Computed values

Crystal & Functional & Valence band offset E_v(ScN) − E_v(WSe₂) [eV] & Conduction band offset E_c(ScN) − E_c(WSe₂) [eV] \\
\hline
Fm3̄m ScN(100)/P6₃/mmc WSe₂(0001) heterojunction & r2SCAN+rVV10 with HSE06 band edges & 0.478 & -0.0144 \\